DFT results

Crystal & Space group & Case & Theory & Remark & Result \\
\hline
VMg$_{3}$O$_{4}$ & #13 & under biaxial strain of -2.4% in the (100) plane & r²SCAN & doubtful: two programs disagree under PBEsol & ΔE vs. the undeformed cell 13.34 meV/atom \\
Al$_{2}$GaInP$_{4}$ & #8 & -4.5% biaxial strain in (001), no Poisson relaxation & r²SCAN & - & ΔE vs. the undeformed cell 59.71 meV/atom; ⟨σ$_{∥}$⟩ (tension positive) -10.74 GPa \\
wurtzite magnesium selenide & - & under uniaxial strain of +2.25% in the [1$\bar{1}$00] direction & PBEsol & - & ΔE vs. the undeformed cell 1.673 meV/atom; σ (uniaxial, tension positive) 0.942 GPa \\
vacancy-ordered layered perovskite cesium bismuth bromide & - & +3% biaxial strain in (0001), no Poisson relaxation & rev-vdW-DF2 & - & ΔE vs. the undeformed cell 6.077 meV/atom; ⟨σ$_{∥}$⟩ (tension positive) 0.738 GPa \\
hexagonal-diamond germanium & - & under biaxial strain of +2.4% in the (0001) plane & r²SCAN & doubtful & ΔE vs. the undeformed cell 12.86 meV/atom \\
AgCs$_{2}$Cl$_{7}$ & #139 & under uniaxial strain of +1.6% in the [001] direction & r²SCAN & - & ΔE vs. the undeformed cell 0.858 meV/atom; σ (uniaxial, tension positive) 0.530 GPa \\
indium(III) phosphide & - & under biaxial strain of +1% in the (110) plane & LDA+SOC & - & ΔE vs. the undeformed cell 2.111 meV/atom; ⟨σ$_{∥}$⟩ (tension positive) 1.355 GPa \\
GaAl$_{3}$P$_{2}$Bi$_{2}$ & #160 & under biaxial strain of -0.75% in the (0001) plane & PBEsol & - & ΔE vs. the undeformed cell 0.917 meV/atom; ⟨σ$_{∥}$⟩ (tension positive) -0.708 GPa \\